{"compound": "bare Mo(110)", "system": "reaction MoO2Cl2 → MoO2Cl2* (between the inhibitors) at a full inhibitor layer of butanal (bound by butanal → C4H7O* + ½ H2; 5.9 per nm²), 1.54 nm² cell", "method": "optB88-vdW//r2SCAN+rVV10", "remark": "not checked against measurements; the top may be a constrained point on the way into the layer", "TS energy relative to separated reactants [eV]": 0.56}
{"compound": "clean W(110)", "system": "reaction HfCl4 → HfCl3* + Cl* at a full inhibitor layer of acetic acid (bound by AcOH → C2H3O2* + ½ H2; 7.4 per nm²), 1.48 nm² surface unit cell", "method": "r2SCAN+rVV10", "remark": "not checked against measurements; from a constrained structure, not a true saddle; the inhibitors move aside, over an unknown barrier; the top may be a constrained point on the way into the layer", "TS energy relative to separated reactants [eV]": 0.62, "reaction barrier from the adsorbed state [eV]": 1.65, "change in transition-state energy on inhibition, inhibited minus uninhibited, most favourable site on each surface [eV]": 3.64}
{"compound": "LaAlO3 (amorphous)", "system": "reaction La-O + H2O → La-OH + H-O of one molecule with one La-O bond, 2-bond average, typical sites", "method": "rev-vdW-DF2 on r2SCAN+rVV10 geometries", "remark": "barely checked against measurements; a learned potential made the glass; probably about 0.2 eV too low, to judge by coupled cluster on molecules; the search is unsure in glasses with a metal; many such bonds gave no path; the molecule may have easier ways to react; at some sites the attacked bond doesn't fully break; at some sites a higher saddle may lie on the way", "transition state energy E_TS (referenced to the free gas and pristine glass) [eV]": 0.32}
{"compound": "borophosphosilicate glass (Si28B6P4O75, B:P:Si = 3:2:14)", "system": "reaction P=O + H2O → P(OH)-OH of one molecule with one P=O bond, at one 1.45 Å bond picked as typical, with the attacked P bonded to O at 1.45, O at 1.57, O at 1.57 and O at 1.58 Å, and the double bond's O to P at 1.45 Å, the 2nd of 2 such", "method": "r2SCAN+rVV10", "remark": "barely checked against measurements; the glass is a bond-switching model; probably about 0.2 eV too low, to judge by coupled cluster on molecules", "transition state energy E_TS (referenced to the free gas and pristine glass) [eV]": 0.88, "E_act with respect to the molecule's most favorable state next to the bond [eV]": 1.69}
{"compound": "amorphous Al2O3 surface bearing 7.2 OH groups per nm²", "system": "reaction O-H* + MoO2Cl2 → O-MoO2Cl* + HCl at a full inhibitor layer of 1,2,4-triazole (bound by triazole + OH* → C2H2N3* + H2O; 2.7 per nm²), 1.11 nm² surface unit cell", "method": "rev-vdW-DF2//r2SCAN+rVV10", "remark": "not checked against measurements; from a constrained structure, not a true saddle; one patch of a glass that a learned potential made; the slab has a lower form", "TS energy relative to separated reactants [eV]": -0.17, "reaction barrier from the adsorbed state [eV]": 0.98}
{"compound": "amorphous SiO2 (densified)", "system": "reaction Si-O + HF → Si-F + H-O of one molecule with one Si-O bond, single reaction site picked for a low TS: breaking bond 1.65 Å, first shell of attacked Si 4 O, first shell of leaving O 2 Si, angle at leaving atom 124°", "method": "PBE0-D3(BJ) on r2SCAN+rVV10 geometries", "remark": "barely checked against measurements; the glass is a bond-switching model; probably about 0.2 eV too low, to judge by coupled cluster on molecules", "transition state energy E_TS (referenced to the free gas and pristine glass) [eV]": 0.52, "E_act with respect to the molecule's most favorable state next to the bond [eV]": 0.42}
{"compound": "amorphous HfO2 surface bearing 6.7 OH groups per nm²", "system": "reaction O-H* + HfCl4 → O-HfCl3* + HCl at a full inhibitor layer of bis(dimethylamino)dimethylsilane (bound by SiMe2(NMe2)2 + H* → SiC4H12N* + C2H7N; 1.7 per nm²), less one molecule per cell,, 1.19 nm² surface unit cell", "method": "ωB97M-V//r2SCAN+rVV10", "remark": "not checked against measurements; from a constrained structure, not a true saddle; one patch of a glass that a learned potential made; the true top may be higher", "TS energy relative to separated reactants [eV]": -1.26, "reaction barrier from the adsorbed state [eV]": 0.96, "change in transition-state energy on inhibition, inhibited minus uninhibited, most favourable site on each surface [eV]": 0.34}
{"compound": "a-Si3N4 with 4.3 NH2/nm² and 4.3 NH/nm²", "system": "reaction N-H* + Ru(tmm)(CO)3 → N-Ru(CO)3(tmm·H)* (Ru(tmm)(CO)3 = tricarbonyl(trimethylenemethane)ruthenium) at a full inhibitor layer of benzoic acid (bound by PhCOOH + NH2* → C7H5O2* + NH3; 4.3 per nm²), 1.16 nm² surface unit cell", "method": "ωB97M-V//r2SCAN+rVV10", "remark": "not checked against measurements; from a constrained structure, not a true saddle; its edge-sharing tetrahedra may be unusually reactive; one patch of a glass that a learned potential made; the slab has a lower form", "TS energy relative to separated reactants [eV]": 4.35, "reaction barrier from the adsorbed state [eV]": 4.92, "change in transition-state energy on inhibition, inhibited minus uninhibited, most favourable site on each surface [eV]": 3.80}
{"compound": "Si44N62H26 supercell representing amorphous SiN:H with 20 at% H", "system": "reaction Si-N + HF → Si-F + H-N of one molecule with one Si-N bond, 3-bond average, typical sites", "method": "r2SCAN on r2SCAN+rVV10 geometries", "remark": "barely checked against measurements; the glass is a bond-switching model; probably about 0.2 eV too low, to judge by coupled cluster on molecules; many such bonds gave no path; at some sites the attacked bond doesn't fully break; at some sites a higher saddle may lie on the way", "transition state energy E_TS (referenced to the free gas and pristine glass) [eV]": 0.90, "E_act with respect to the molecule's most favorable state next to the bond [eV]": 1.00}
{"compound": "clean Ru(0001)", "system": "reaction Hf(NMe2)4 → C8H23HfN4* + H* (by C-H scission; Hf(NMe2)4 = tetrakis(dimethylamido)hafnium) at a full inhibitor layer of methanethiol (bound by MeSH → CH3S* + ½ H2; 6.3 per nm²), less one molecule per cell,, 1.57 nm² surface unit cell", "method": "optB88-vdW//r2SCAN+rVV10", "remark": "not checked against measurements; the inhibitors move aside, over an unknown barrier", "TS energy relative to separated reactants [eV]": 0.10, "reaction barrier from the adsorbed state [eV]": 0.64, "change in transition-state energy on inhibition, inhibited minus uninhibited, most favourable site on each surface [eV]": 2.82, "reaction energy before product desorption, relative to the separated reactants [eV]": -0.26}
{"compound": "clean Cu(111)", "system": "reaction Zr(NMe2)4 → Zr(NMe2)3* + NMe2* (Zr(NMe2)4 = tetrakis(dimethylamido)zirconium) at a full inhibitor layer of acetylacetone (enol) (bound by Hacac → C5H7O2* + ½ H2; 2.7 per nm²), 1.48 nm² surface unit cell", "method": "rev-vdW-DF2//r2SCAN+rVV10", "remark": "not checked against measurements; a higher saddle may lie on the way; from a constrained structure, not a true saddle; the inhibitors move aside, over an unknown barrier", "TS energy relative to separated reactants [eV]": 0.45, "reaction barrier from the adsorbed state [eV]": 1.06, "change in transition-state energy on inhibition, inhibited minus uninhibited, most favourable site on each surface [eV]": 1.31}
{"compound": "clean Pt(111)", "system": "reaction RuCp2 → C10H9Ru* + H* (by C-H scission; RuCp2 = bis(cyclopentadienyl)ruthenium), 1.07 nm² surface unit cell", "method": "rev-vdW-DF2//r2SCAN+rVV10", "remark": "r2SCAN+rVV10 missed its lab check on barriers; a higher saddle may lie on the way; its electronic state is in doubt", "TS energy relative to separated reactants [eV]": -0.90}
{"compound": "AlN (amorphous)", "system": "reaction Al-N + H2 → Al-H + H-N of one molecule with one Al-N bond, lowest among the bonds of this kind examined", "method": "PBE0-D3(BJ) on r2SCAN+rVV10 geometries", "remark": "barely checked against measurements; a learned potential made the glass; probably about 0.2 eV too low, to judge by coupled cluster on molecules; the search is unsure in glasses with a metal; the molecule may have easier ways to react", "transition state energy E_TS (referenced to the free gas and pristine glass) [eV]": 0.60}
{"compound": "amorphous TiO2 surface bearing 4.1 OH groups per nm²", "system": "reaction Ru(tmm)(CO)3 → Ru(tmm)(CO)2* + CO (Ru(tmm)(CO)3 = tricarbonyl(trimethylenemethane)ruthenium) at a full inhibitor layer of ethanol (bound by EtOH + OH* → C2H5O* + H2O; 4.1 per nm²), 1.46 nm² surface unit cell", "method": "ωB97M-V//r2SCAN+rVV10", "remark": "not checked against measurements; one patch of a glass that a learned potential made", "TS energy relative to separated reactants [eV]": 1.12, "reaction barrier from the adsorbed state [eV]": 1.87, "reaction energy before product desorption, relative to the separated reactants [eV]": 0.42, "reaction energy from the separated reactants to the separated products [eV]": 0.63}
{"compound": "Si2N2O (amorphous)", "system": "reaction Si-O + HBr → Si-Br + H-O of one molecule with one Si-O bond, lowest among the bonds of this kind examined", "method": "rev-vdW-DF2 on r2SCAN+rVV10 geometries", "remark": "barely checked against measurements; a learned potential made the glass; probably about 0.2 eV too low, to judge by coupled cluster on molecules; the attacked bond doesn't fully break", "transition state energy E_TS (referenced to the free gas and pristine glass) [eV]": 0.56}
{"compound": "clean TiN(100) surface", "system": "reaction [C6H6N]* + Mo(PhEt)2 → [C6H6N]Mo(PhEt)* + PhEt (Mo(PhEt)2 = bis(ethylbenzene)molybdenum) at a full inhibitor layer of aniline (bound by aniline → C6H6N* + ½ H2; 4.5 per nm²), 1.78 nm² surface unit cell", "method": "optB88-vdW//r2SCAN+rVV10", "remark": "not checked against measurements; a structure isn't fully relaxed; from a constrained structure, not a true saddle", "TS energy relative to separated reactants [eV]": 5.34}
{"compound": "hydroxylated wz-ZnO(0001) with 5.6 bridging OH per nm²", "system": "reaction OH* + aniline → NHPh* + H2O (surface group's replacement), surface cell area 1.08 nm²", "method": "r2SCAN+rVV10", "remark": "not checked against measurements; the polar slab has an unscreened field; the product isn't quite the equation's", "transition state energy with respect to the isolated reactants [eV]": -1.25, "backward barrier from the adsorbed products [eV]": 0.02}
{"compound": "amorphous organosilicate dielectric (SiCOH) containing one -CH3 group per silicon atom (simulated as Si22C22O33H66)", "system": "reaction Si-CH3 + HF → Si-F + CH4 of one molecule with one Si-CH3 bond, one representative site, d(Si–C) = 1.84 Å, attacked Si bound to 3 O + 1 C, leaving C to 3 H + 1 Si, ∠Si–C–X = 110°, 111°, 113°", "method": "r2SCAN on r2SCAN+rVV10 geometries", "remark": "barely checked against measurements; the glass is a bond-switching model; probably about 0.2 eV too low, to judge by coupled cluster on molecules", "transition state energy E_TS (referenced to the free gas and pristine glass) [eV]": 1.55, "E_act with respect to the molecule's most favorable state next to the bond [eV]": 1.97}
{"compound": "hydroxylated monoclinic ZrO2(-111), with 4.5 bridging OH per nm²", "system": "reaction O-[C4H12NSi]* + HfCl4 → O-HfCl3* + [C4H12NSi]Cl* at a full inhibitor layer of bis(dimethylamino)dimethylsilane (bound by SiMe2(NMe2)2 + H* → SiC4H12N* + C2H7N; 2.3 per nm²), less one molecule per cell,, 1.33 nm² cell", "method": "HSE06-D3(BJ)//r2SCAN+rVV10", "remark": "not checked against measurements", "TS energy relative to separated reactants [eV]": -1.09, "reaction barrier from the adsorbed state [eV]": 2.51, "reaction energy before product desorption, relative to the separated reactants [eV]": -2.15}
{"compound": "Si32C16O48H32 model of organosilicate glass (SiCOH) in which one bridge in four is CH2", "system": "reaction Si-C + HCl → Si-Cl + H-C of one molecule with one Si-C bond, a single 1.87 Å bond, picked for its low TS energy, between the attacked Si (bound to 2 O, 2 C) and the leaving C (bound to 2 H, 2 Si, angles to the bond 108°, 108°, 120°)", "method": "r2SCAN on r2SCAN+rVV10 geometries", "remark": "barely checked against measurements; the glass is a bond-switching model; probably about 0.2 eV too low, to judge by coupled cluster on molecules", "transition state energy E_TS (referenced to the free gas and pristine glass) [eV]": 1.32, "E_act with respect to the molecule's most favorable state next to the bond [eV]": 1.41}
{"compound": "MgSiO3 (amorphous)", "system": "reaction Si-O + NH3 → Si-NH2 + H-O of one molecule with one Si-O bond, lowest among the bonds of this kind examined", "method": "r2SCAN on r2SCAN+rVV10 geometries", "remark": "barely checked against measurements; a learned potential made the glass; probably about 0.2 eV too low, to judge by coupled cluster on molecules; the search is unsure in glasses with a metal; the attacked bond doesn't fully break; a higher saddle may lie on the way", "transition state energy E_TS (referenced to the free gas and pristine glass) [eV]": 0.54}
{"compound": "Cu2O(100) with 5.6 bridging OH per nm² (a model of copper's native oxide)", "system": "reaction O-H* + Ru(tmm)(CO)3 → O-Ru(CO)3(tmm·H)* (Ru(tmm)(CO)3 = tricarbonyl(trimethylenemethane)ruthenium) at a full inhibitor layer of bis(dimethylamino)dimethylsilane (bound by SiMe2(NMe2)2 + H* → SiC4H12N* + C2H7N; 1.4 per nm²), less one molecule per cell,, 1.43 nm² cell", "method": "rev-vdW-DF2//r2SCAN+rVV10", "remark": "not checked against measurements", "TS energy relative to separated reactants [eV]": 0.31, "reaction barrier from the adsorbed state [eV]": 0.88, "change in transition-state energy on inhibition, inhibited minus uninhibited, most favourable site on each surface [eV]": -0.09, "reaction energy before product desorption, relative to the separated reactants [eV]": -0.18}
{"compound": "amorphous SiBCN (hydrogen content 8 at.%, cell composition Si28B24N54C8H10)", "system": "reaction B-N + NH3 → B-NH2 + H-N of one molecule with one B-N bond, local environment of one typical 1.58 Å bond: 3 N around the attacked B, 3 B and 1 Si around the departing N, with angles of 103°, 106° and 136° to the bond at the latter", "method": "rev-vdW-DF2 on r2SCAN+rVV10 geometries", "remark": "barely checked against measurements; the glass is a bond-switching model; this glass's gap and easiest reactions may be those of defects; probably about 0.2 eV too low, to judge by coupled cluster on molecules", "transition state energy E_TS (referenced to the free gas and pristine glass) [eV]": 2.04}